{"formula": "Heusler Co2NbAl", "sg": "Fm-3m", "case": "(110) surface", "xc": "r²SCAN+rVV10", "vacuum work function [eV]": 4.53}
{"formula": "Ge2NiSr", "sg": "Cmcm", "xc": "r²SCAN", "formation energy [eV/atom]": -0.55}